Calculated properties

O diffusion along the coincidence interface of Rh(111) with TiN(001) (16:11 supercell match, relative rotation 4.3°, with the strain (2.4% and -0.8%) applied to TiN) was studied in GGA-PBEsol (remark: the same calculation in r2SCAN missed its lab check; an idealized interface), where its energy change on segregation from the lowest-energy site in bulk Rh (negative if energetically favourable) equals -2.09 eV.

Within r²SCAN, Mo diffusion along the Σ9 (221)[1-10] symmetric tilt grain boundary in fcc Rh (remark: this method missed its lab check) is found to have an energy change on segregation from the lowest-energy site in bulk Rh (negative if energetically favourable) of -0.17 eV.

Au interface diffusion at the Rh(111) ∥ α-quartz SiO₂(0001) CSL interface (O-terminated) (13:4 supercell match, relative rotation 13.9°, with the strain (-1.5% and -1.5%) applied to SiO₂) was studied in GGA-PBEsol (remark: the same calculation in r2SCAN missed its lab check; an idealized interface), where its energy change on segregation from the lowest-energy site in bulk Rh (negative if energetically favourable) equals -0.85 eV.

Within GGA-PBEsol, N transport along the coincidence interface of Rh(111) with TaN(0001) of WC type, Ta-terminated (16:13 supercell match, relative rotation 13.9°, with the strain (1.5% and 1.5%) applied to TaN) (remark: the same calculation in r2SCAN missed its lab check; an idealized interface) is found to have an energy change on segregation from the lowest-energy site in bulk Rh (negative if energetically favourable) of -2.10 eV.